r2SCAN on r2SCAN+rVV10 geometries run on (111) surface of TiN with a full oxygen overlayer where the next nitrogen layer would lie and hydrogen on every third oxygen atom, intact adsorbed AlMe2Cl, 1.08 nm⁻² coverage (remark: an idealized termination) finished: WF after adsorption = 4.76 eV
rev-vdW-DF2//r2SCAN+rVV10 run on NEt3 adsorbed on α-cristobalite SiO2(101) with 2.4 OSiMe3 and 2.4 OH per nm², coverage 0.61 per nm², intact (remark: not checked against measurements; distant slab atoms move, so it may depend on the cell's size; one of several forms of this termination) finished: adsorption energy (negative if bound) = -0.49 eV
r2SCAN-D4//ωB97X-D3(BJ) run on gas-phase dissociative ionization e⁻ + Ta(NtBu)Br2 → Ta(NtBu)Br + Br⁺ + 2 e⁻ (remark: not checked against measurements; a ground state's spin is unsure) finished: thermodynamic threshold (T = 0 K) = 16.60 eV
r2SCAN + Boltzmann transport with a constant relaxation time run on Mg3Pt [P63/mmc], structure optimized with r2SCAN (remark: this method missed its lab check on Hall coefficients for a constant mean free path; a component's sign depends on the scattering that is assumed) finished: ordinary Hall coefficient for B ∥ a and ωcτ ≪ 1 at 295 K (RH < 0 for electrons) = 0.876 ×10⁻¹⁰ m³/C, ordinary Hall resistivity per unit field ρH/B at 295 K for weak B along c (negative for electron-like conduction) = 2.52 ×10⁻¹⁰ m³/C, direction-averaged ordinary low-field Hall coefficient RH at 295 K (negative for electrons) = 1.42 ×10⁻¹⁰ m³/C
RPBE on rescaled r2SCAN geometries run on Al3Ni2 [P-3m1], bound C–vacancy pair, with the vacancy on the Al site,, symmetry-distinct Al site of lowest energy, 4 C–Ni and 1 C–Al contacts, vacancy creation included, C via conversion of CH4 to H2, elemental Al reservoir (remark: not checked against measurements) finished: solution energy without ZPE correction = 5.68 eV, solution energy E_sol with r²SCAN ZPE = 5.08 eV
r2SCAN run on amorphous In2O3, In atom (bonded to 5 O at 2.03 to 2.20 Å), pristine, quenched model 4 (remark: such values missed their lab check, which had only other elements; a learned potential made the glass) finished: C_Q(¹¹⁵In) = 152 MHz, η (EFG) = 0.41
scalar-relativistic r2SCAN run on pair of neutral In and Hf atoms in vacuum, spin-polarized (unrestricted), lowest state found finished: expectation value of S² at a separation of 1.5 Å = 3.77, expectation value of S² at a separation of 1.6 Å = 3.78, expectation value of S² at a separation of 1.8 Å = 0.85, expectation value of S² at a separation of 2 Å = 1.27, expectation value of S² at a separation of 2.2 Å = 1.15, expectation value of S² at a separation of 2.4 Å = 4.10
ωB97M-V//ωB97X-D3(BJ) run on gas-phase ion-pair dissociation e⁻ + OsI3 → OsI2⁺ + I⁻ + e⁻ (remark: not checked against measurements) finished: thermodynamic threshold (T = 0 K) = 7.77 eV
ωB97M-V//ωB97X-D3(BJ) run on gas-phase reaction Mo(cyclo[CH2CHCHCHCHCHCH])(CO)2 + SiF(OH)(OSiH3)2 → MoH(cyclo[CH2CHCHCHCHCHCH])(OSiF(OSiH3)2)(CO)2, second reactant: a molecular model of a silanol beside a fluoride; surface modeled: silica finished: Eckart-barrier tunneling enhancement factor at the highest saddle point at 100 °C = 1, Eckart-barrier tunneling enhancement factor at the highest saddle point at 200 °C = 1, Eckart-barrier tunneling enhancement factor at the highest saddle point at 300 °C = 1, Eckart-barrier tunneling enhancement factor at the highest saddle point at 400 °C = 1
ωB97M-V/SMD//B3LYP-D4 run on Ge(GeH3)(OH)2-H (solvent: water), initial state, bond at the dash not yet attacked finished: WBI(Ge–H_leaving) = 0.93, IAO-derived charge of the germanium center = 1.05 e, IAO-derived partial atomic charge on the H being displaced = -0.10 e, HOMO energy = -9.793 eV, energy of the lowest unoccupied molecular orbital (which may be diffuse) = 1.009 eV
PBE0-D3(BJ)//ωB97X-D3(BJ) run on gas-phase dissociative electron attachment e⁻ + Sc(vinyl)Cl2 → ScCl2 + C2H3⁻ (remark: not checked against measurements) finished: thermodynamic threshold (T = 0 K) = 3.00 eV
B2GP-PLYP-D3(BJ)//ωB97X-D3(BJ) run on the gas-phase dissociative ionization e⁻ + NFBr2 → NFBr⁺ + Br + 2 e⁻ (remark: not checked against measurements) finished: thermodynamic threshold (T = 0 K) = 11.46 eV
transition-state theory on rev-vdW-DF2//r2SCAN+rVV10 run on clean tantalum (110) surface, reaction RuCp2 → Ru(C5H5)* + C5H5* (dissociative adsorption), lateral cell area of 1.23 nm² (remark: r2SCAN+rVV10 missed its lab check on barriers; a higher saddle may lie on the way; the saddle covers only a later part of the step) finished: lg(k/s⁻¹), intermediate → TS, at 100 °C = 8.1, lg(k/s⁻¹), intermediate → TS, at 200 °C = 9.2, lg(k/s⁻¹), intermediate → TS, at 300 °C = 9.9, lg(k/s⁻¹), intermediate → TS, at 400 °C = 10.4
r2SCAN+rVV10 run on Si(100)-(2×1), with one NH2 and one H on each dimer, and every NH2 on the same side of the row, band of the Si-H stretch of SiH bonded to three Si (2 modes per cell) at the reacting site before the step N-H* + MoO2Cl2 → N-MoO2Cl* + HCl, 1.2 nm² cell finished: mean bond length ⟨r⟩ of the stretching bonds = 1.498 Å, Cartesian IFC between the bonded atoms in the bond direction = 15.5 eV/Å²
transition-state theory on r2SCAN+rVV10 run on NH2/NH-terminated β-Si3N4(0001) (6.0 NH2/nm², 6.0 NH/nm²), etch step (*N)2SiF2 + HCOOH(g) → (*N)SiF2(OCHO) + *NH (HCOOH breaking the Si-N back bond; once the site has reacted with 1 HF; the site also has a dative bond to *NH2), 1.50 nm² slab model (remark: this method missed its lab check on barriers) finished: log10(r/s⁻¹) for barrier crossing per vacant site from the gas at 1 Torr and 250 °C = -24.2, log10(r/s⁻¹) for barrier crossing per vacant site from the gas at 1 Torr and 600 °C = -14.7, common logarithm of the rate coefficient in s⁻¹ for crossing the barrier from the adsorbed state at 25 °C = -43.9, common logarithm of the rate coefficient in s⁻¹ for crossing the barrier from the adsorbed state at 250 °C = -20.3, common logarithm of the rate coefficient in s⁻¹ for crossing the barrier from the adsorbed state at 600 °C = -7.8
HSE06 run on in-plane V_Se–V_Se divacancy in free-standing monolayer 1T-PtSe2 (remark: such values missed their lab check) finished: charge-state transition level (-1/-2) referenced to the VBM = 2.32 eV, charge-state transition level (-1/-2) under the CBM = -0.34 eV, (-1/-2) transition level referenced to vacuum = -3.82 eV
transition-state theory on rev-vdW-DF2//r2SCAN+rVV10 (no better than guessing on published processes) run on clean (110) surface of molybdenum in comparison with amorphous SiO2 bearing 4.1 OH per square nanometer, initial uptake of MoCl5 after the inhibitor tris(dimethylamino)(methyl)silane (100 Pa; a full layer wherever it stays), P_prec = 10 Pa (remark: this method missed its lab check on sticking probabilities; first steps on ideal surfaces, not a film's selectivity; one patch of a glass that a learned potential made; the limits are for a further step that takes 1 s or no time; the slab has a lower form; this approach missed its lab check on selectivity; uptake on Mo(110) may be too high; uptake on SiO2 is rough) finished: lower bound on log10 of the ratio of uptake rates, Mo(110) to SiO2, at 400 °C = 3.6, upper limit of the common logarithm of the uptake rate on Mo(110) divided by that on SiO2, 400 °C = 4.9
rev-vdW-DF2 run on the reaction Rh(MeCp)(chd)* → Rh(cyclo[CH2CHCHCHCHCH])(MeCp)* + H* on Rh(211), chd: 1,3-cyclohexadiene (remark: DFT didn't follow the whole path) finished: stretched C-H bond length in the TS geometry (bond breaking) = 1.11 Å, imaginary frequency of the transition state (magnitude, rigid slab) = 95 cm-1, Bader charge on the adsorbate in the transition state (net) = -0.06 e, zero-point energy correction to the forward activation energy = -0.02 eV
LAK on r2SCAN geometries run on amorphous In-Ga-Zn oxide (In:Ga:Zn = 1:3:6), O atom (bonded to 1 In and 3 Zn at 1.89 to 2.22 Å), defect-free, quenched sample 3 (remark: such values missed their lab check; a learned potential made the glass) finished: C_Q(¹⁷O) = 1.86 MHz
HSE06 run on zinc selenide, interstitial arsenic (remark: a lower state may be missing; a further charge may be stable; this method missed its lab check) finished: minimum stable charge state = -1 e
r2SCAN on r2SCAN+rVV10 geometries run on H-terminated Ge(100)-(2×1) (one H per dimer atom), adsorbed product of the step Ge-H* + MoO2Cl2 → Ge-MoO2Cl* + HCl, 0.78 nm⁻² coverage (remark: the product may have lower forms) finished: vacuum level (VL) shift due to the adsorbate, referenced to the adsorbate-free surface = 0.46 eV
HSE06 run on Ga vacancy plus added H near the amorphous SiO2/amorphous InGaZnO4 interface, 2.6 Å deep in a-InGaZnO4, measured from interface 1 (remark: one site in one model; a metastable level; the glass itself may hold the carrier; includes a wider rearrangement of the stack; this method missed its lab check) finished: 0/-1 trap level above the valence band edge of amorphous InGaZnO4 = 1.79 eV
r2SCAN run on HfSiO4 [I41/amd], Si on Hf's site, charge -2, C1 symmetry, atom: the defect's Si, with 3 O as neighbours finished: highest single-atom vibrational wavenumber with all other atoms frozen = 325 cm-1, middle principal Einstein frequency of the atom with the rest of the lattice held fixed = 297 cm-1, lowest vibrational wavenumber from the single-atom partial Hessian (all other atoms frozen) = 262 cm-1
r2SCAN run on CuAl2 [I4/mcm], free-standing 0.95 nm diameter [110] nanowire, 42 atoms per repeat, as Al28Cu14 finished: fractional coordination loss 1 − ⟨Z⟩/Z_bulk of the ideal cut (neighbors within 3.06 Å) = 24 %, undercoordinated atom fraction (as cut, before relaxation) = 76 %
r2SCAN run on InP:Ge (F-43m, [Ge] = 1.2×10²¹ cm⁻³, 6.25% of the P sublattice), periodically arranged neutral impurities, cell dimensions from r2SCAN+rVV10 for the undoped crystal, no spin-orbit interaction (remark: not checked against measurements; the mass is rough, as the band is strongly mixed) finished: band velocity at the Fermi surface normalized to the undoped band's (corrected for the dopant array's band folding) = 1.04
LAK on r2SCAN geometries run on amorphous indium-zinc oxide (1:1 In:Zn), In atom (neighbours O at 2.01, 2.07, 2.11 and 2.14 Å; nearest metal In at 3.14 Å; 2.53 Å from the defect) at an O vacancy (charge +1; the missing O was bonded to 3 In and 1 Zn; nearest metals In at 2.1 Å, In at 2.5 Å, Zn at 2.6 Å, In at 2.9 Å and Zn at 3.4 Å) (remark: not checked against measurements; a learned potential made the glass; it may ionize in a larger cell; the isotropic part lacks core polarization; this form is never the stable one in HSE06) finished: A_iso(¹¹⁵In) = 206 MHz, ¹¹⁵In HFCC (smallest-magnitude principal component) = 188 MHz, principal ¹¹⁵In hyperfine coupling constant of intermediate magnitude = 193 MHz, ¹¹⁵In A-tensor principal value (largest by absolute value) = 237 MHz
r2SCAN+rVV10 run on wurtzite AlN with substitutional Mg (2.08% of cations) and substitutional O (2.08% of anions), zero pressure, one Al47MgN47O SQS, single-domain state (remark: not checked against measurements) finished: C11 = 401 GPa, C12 = 140 GPa, C13 = 108 GPa, C33 = 375 GPa, C44 = 120 GPa
PBEsol + Boltzmann transport with electron-phonon scattering run on NiAs-type IrSn [P63/mmc] (remark: the same calculation in r2SCAN missed its lab check on Hall coefficients for a constant mean free path) finished: ordinary Hall coefficient for B ∥ a and ωcτ ≪ 1 at 295 K (RH < 0 for electrons) = 0.150 ×10⁻¹⁰ m³/C, ordinary Hall resistivity per unit field ρH/B at 295 K for weak B along c (negative for electron-like conduction) = -0.549 ×10⁻¹⁰ m³/C, direction-averaged ordinary low-field Hall coefficient RH at 295 K (negative for electrons) = -0.083 ×10⁻¹⁰ m³/C, Hall mobility μH limited by electron-phonon scattering (T = 295 K, from orientationally averaged quantities) = 0.88 cm2/V·s
r2SCAN run on amorphous multicomponent oxide with In, Ga and Zn cations in a mole ratio of 3:1:2, Zn atom (bonded to 4 O; 3.35 Å from the defect) at interstitial H (charge -1; as H on metal; nearest metals Ga at 1.6 Å, In at 2.2 Å, Zn at 3.2 Å, Zn at 3.3 Å and Zn at 3.3 Å) (remark: such values missed their lab check; a learned potential made the glass; usually not the lowest form at this charge) finished: ⁶⁷Zn quadrupolar coupling constant C_Q = 22.6 MHz, η (EFG) = 0.51
r2SCAN run on amorphous InGaZnO4 of low density (5.24 g/cm³), O atom (bonded to 2 In, 1 Ga and 1 Zn; 3.35 Å from the defect) at an O vacancy holding two H (charge +2; as one H on metal and a hydroxyl; the missing O was bonded to 2 Ga and 2 Zn; nearest metals Ga at 1.8 Å, Ga at 1.9 Å, Zn at 2.6 Å, Zn at 3.4 Å and Zn at 3.6 Å) (remark: not checked against measurements; a learned potential made the glass; includes a lasting rearrangement of the glass; without the cell's charged background, about 0.2 eV higher per unit of positive charge; with the core hole its sign may differ) finished: O 1s binding energy shift in the initial-state approximation, relative to the O mean in the pristine film = 0.07 eV, initial-state O 1s core-level binding energy shift relative to the same atom in the defect-free structure = 0.06 eV
HSE06-D3(BJ)//r2SCAN+rVV10 run on SnF4(001), reaction Sn* + 4 F* + Ga(NMe2)3(g) → Sn vacancy + SnF3(NMe2)(g) + GaF(NMe2)2(g) at a top Sn atom (originally bonded to 6 F), 1.65 nm² cell (remark: r2SCAN+rVV10 missed its lab check on which materials etch) finished: overall reaction energy per atom removed = 3.61 eV
a mean-field microkinetic model on RPBE//rev-vdW-DF2 (worse than guessing on published processes) run on thermally activated (plasma-free) ALD of RuAl on RuAl(100) with Al termination, half-cycles in the order RuCl4, AlH(CH3)2, doses: 10 Pa for 2 s then 100 Pa for 10 s, with 5 s purges (remark: this model missed its lab check; growth from the precursor alone may be false; self-limited growth, off the film's composition) finished: net Al growth per cycle at 100 °C = 0.00 atoms/nm², net Ru growth per cycle at 100 °C = 3.7 atoms/nm², net Al growth per cycle at 200 °C = 0.32 atoms/nm², net Ru growth per cycle at 200 °C = 2.4 atoms/nm²